Computed values

| Formula | System | Method | Remark | Shortest bond length Ru-Ru [Å] | Longest bond length Ru-Ru [Å] | Bond length Ru-Cl (to the adsorbate) [Å] |
|---|---|---|---|---|---|---|
| uncovered (0001) face of ruthenium | surface Ru atom (bonded to 9 Ru, and to Cl of the adsorbate; level with the adsorbate-free surface's top heavy atom; one of 4 alike) beside intact adsorbed WCl5, 0.99 nm⁻² coverage | r²SCAN+rVV10 | at best metastable, as a reacted form is lower | 2.57 | 2.75 | 2.59 |